DFT results

Calculations on Ga on Y's site in YAG (Y3Al5O12) in Ia-3d with HSE06 yield a minimum Ga–O interatomic distance in charge state +3 of 1.92 Å, an off-centre displacement of the Ga atom at charge +3 of 0.69 Å, a minimum Ga–O interatomic distance in charge state +2 of 1.97 Å, an off-centre displacement of the Ga atom at charge +2 of 0.61 Å, a minimum Ga–O interatomic distance in charge state +1 of 1.93 Å and an off-centre displacement of the Ga atom at charge +1 of 0.68 Å.

Calculations on a gallium atom occupying a hafnium lattice site in HfZrO4 in No. 4 (ordered alloy) with r²SCAN yield a minimum Ga–O interatomic distance in charge state +1 of 1.87 Å and an off-centre displacement of the Ga atom at charge +1 of 0.36 Å.

Calculations on a gallium atom occupying a silicon lattice site in HfSiO4 in No. 141 with DD-RSH-CAM (remark: this charge state isn't settled) yield a minimum Ga–O interatomic distance in charge state +1 of 1.71 Å, an off-centre displacement of the Ga atom at charge +1 of 0.53 Å, a minimum Ga–O interatomic distance in charge state 0 of 1.75 Å, an off-centre displacement of the Ga atom at charge 0 of 0.22 Å, a minimum Ga–O interatomic distance in charge state -1 of 1.79 Å and an off-centre displacement of the Ga atom at charge -1 of 0.00 Å.

Calculations on a gallium atom occupying a strontium lattice site in cubic SrTiO3 in No. 221 with DD-RSH-CAM yield a minimum Ga–O interatomic distance in charge state +1 of 1.92 Å, an off-centre displacement of the Ga atom at charge +1 of 1.09 Å, a minimum Ga–O interatomic distance in charge state -1 of 2.67 Å and an off-centre displacement of the Ga atom at charge -1 of 0.12 Å.